First-principles data

| crystal | symmetry | functional | result |
|---|---|---|---|
| LaPdPtGa2 | P4/nmm | r²SCAN | electrons per atom (filled shells, Pt 5d) 8.9; band centre from the Fermi level (filled shells, Pt 5d) -3.59 eV; electrons per atom (filled shells, Ga 4s) 1.2; band centre from the Fermi level (filled shells, Ga 4s) -6.67 eV; electrons per atom (filled shells, Ga 4p) 2.1; band centre from the Fermi level (filled shells, Ga 4p) -2.95 eV |
| BaGa2Ge2 (barium gallium germanide) | P-3m1 | r²SCAN | electrons per atom (filled shells, Ge 4s) 1.4; band centre from the Fermi level (filled shells, Ge 4s) -8.34 eV; electrons per atom (filled shells, Ge 4p) 3.3; band centre from the Fermi level (filled shells, Ge 4p) -2.65 eV |
| Ti5H6 | Immm | r²SCAN | electrons per atom (filled shells, Ti 3d) 3.0; band centre from the Fermi level (filled shells, Ti 3d) -1.88 eV; electrons per atom (filled shells, H 1s) 1.2; band centre from the Fermi level (filled shells, H 1s) -6.33 eV |
| Cu2Pd2ZrHf2As4 | Pm | r²SCAN | electrons per atom (filled shells, Hf 5d) 3.1; band centre from the Fermi level (filled shells, Hf 5d) -3.29 eV; electrons per atom (filled shells, Zr 4d) 3.2; band centre from the Fermi level (filled shells, Zr 4d) -2.95 eV; electrons per atom (filled shells, Pd 4d) 9.2; band centre from the Fermi level (filled shells, Pd 4d) -3.79 eV |
| YVB4 | P6/mmm | r²SCAN | electrons per atom (filled shells, Y 4d) 2.2; band centre from the Fermi level (filled shells, Y 4d) -3.03 eV; electrons per atom (filled shells, V 3d) 3.8; band centre from the Fermi level (filled shells, V 3d) -3.07 eV; electrons per atom (filled shells, B 2p) 2.5; band centre from the Fermi level (filled shells, B 2p) -4.79 eV |
| Tl2TeBr2Cl4 | I4/m | r²SCAN+rVV10 | electrons per atom (filled shells, Tl 6s) 2.0; band centre from the valence band top (filled shells, Tl 6s) -3.50 eV; electrons per atom (filled shells, Tl 6p) 0.7; electrons per atom (filled shells, Te 5s) 2.0; band centre from the valence band top (filled shells, Te 5s) -10.66 eV; electrons per atom (filled shells, Te 5p) 2.7 |
| AgTl2AsSe4 | P1 | r²SCAN+rVV10 | electrons per atom (filled shells, Tl 6s) 1.9; band centre from the valence band top (filled shells, Tl 6s) -4.53 eV; electrons per atom (filled shells, Tl 6p) 1.1; electrons per atom (filled shells, Ag 4d) 9.8; band centre from the valence band top (filled shells, Ag 4d) -3.59 eV; electrons per atom (filled shells, As 4s) 1.5 |
| KMnBr4 (potassium manganese bromide) | P-1 | r²SCAN+U+rVV10 | electrons per atom (filled shells, K 3p) 6.0; band centre from the valence band top (filled shells, K 3p) -12.36 eV; electrons per atom (filled shells, Mn 3d) 5.1; band centre from the valence band top (filled shells, Mn 3d) -3.73 eV; electrons per atom (filled shells, Br 4p) 5.5; band centre from the valence band top (filled shells, Br 4p) -1.68 eV |
| KNa3Cl4 (potassium sodium chloride) | Cmmm | r²SCAN+rVV10 | electrons per atom (filled shells, K 3p) 6.0; band centre from the valence band top (filled shells, K 3p) -10.65 eV; electrons per atom (filled shells, Cl 3p) 5.8; band centre from the valence band top (filled shells, Cl 3p) -0.72 eV |
| La-Mg-In compound LaMgIn2 | Cmcm | r²SCAN | electrons per atom (filled shells, La 5d) 2.3; band centre from the Fermi level (filled shells, La 5d) -1.77 eV; electrons per atom (filled shells, La 4f) 0.1; band centre from the Fermi level (filled shells, La 4f) -1.22 eV; electrons per atom (filled shells, In 5s) 1.2; band centre from the Fermi level (filled shells, In 5s) -5.65 eV |
| FrGaH3 (francium gallium hydride) | C2/m | r²SCAN | electrons per atom (filled shells, Ga 4s) 1.0; band centre from the valence band top (filled shells, Ga 4s) -6.18 eV; electrons per atom (filled shells, Ga 4p) 2.3; band centre from the valence band top (filled shells, Ga 4p) -1.61 eV; electrons per atom (filled shells, H 1s) 1.2; band centre from the valence band top (filled shells, H 1s) -2.61 eV |
| Y-Cu-Ag compound YCuAg2 | Cmcm | r²SCAN | electrons per atom (filled shells, Y 4d) 2.2; band centre from the Fermi level (filled shells, Y 4d) -2.30 eV; electrons per atom (filled shells, Cu 3d) 9.8; band centre from the Fermi level (filled shells, Cu 3d) -2.98 eV; electrons per atom (filled shells, Ag 4d) 9.8; band centre from the Fermi level (filled shells, Ag 4d) -5.15 eV |
| RhGe4 (rhodium germanide) | P3121 | r²SCAN | electrons per atom (filled shells, Rh 4d) 8.3; band centre from the Fermi level (filled shells, Rh 4d) -3.35 eV; electrons per atom (filled shells, Ge 4s) 1.5; band centre from the Fermi level (filled shells, Ge 4s) -8.27 eV; electrons per atom (filled shells, Ge 4p) 2.5; band centre from the Fermi level (filled shells, Ge 4p) -3.87 eV |
| Hg-In-Bi compound Hg2InBi5 | Cm | r²SCAN+rVV10 | electrons per atom (filled shells, Hg 5d) 9.9; band centre from the Fermi level (filled shells, Hg 5d) -7.13 eV; electrons per atom (filled shells, In 5s) 1.5; band centre from the Fermi level (filled shells, In 5s) -4.75 eV; electrons per atom (filled shells, In 5p) 1.8; electrons per atom (filled shells, Bi 6s) 1.9 |
| Fr2CoS2 | Ibam | r²SCAN+rVV10 | electrons per atom (filled shells, Co 3d) 7.4; band centre from the valence band top (filled shells, Co 3d) -2.22 eV; electrons per atom (filled shells, S 3p) 5.2; band centre from the valence band top (filled shells, S 3p) -2.35 eV |
| C22H13IO2 | P-1 | r²SCAN+rVV10 | electrons per atom (filled shells, C 2p) 2.7; band centre from the valence band top (filled shells, C 2p) -4.90 eV; electrons per atom (filled shells, H 1s) 0.7; band centre from the valence band top (filled shells, H 1s) -5.87 eV; electrons per atom (filled shells, O 2p) 4.4; band centre from the valence band top (filled shells, O 2p) -4.33 eV |